Simulation summary

DFT-r2SCAN run on Sr2ThF8 in I4/mmm finished: mean atomic volume = 17.6 Å3/atom
DFT-r2SCAN run on Na3H2At in I4/mmm finished: mean atomic volume = 21.1 Å3/atom
DFT-r2SCAN run on half-Heusler YPdSb in F-43m finished: mean atomic volume = 23.7 Å3/atom
r2SCAN+U run on CoAuO2 in P6_3/mmc finished: mean atomic volume = 11.0 Å3/atom
r2SCAN+U run on Rb2Cu3(SeO3)4 in P-1 finished: mean atomic volume = 15.7 Å3/atom
r2SCAN+rVV10 run on RbSnAs in P3m1 finished: mean atomic volume = 33.1 Å3/atom
DFT-r2SCAN run on Mg4Pd7Au in P-1 finished: mean atomic volume = 15.7 Å3/atom
r2SCAN+rVV10 run on (ClO2)RuF6 in P2/c finished: mean atomic volume = 13.6 Å3/atom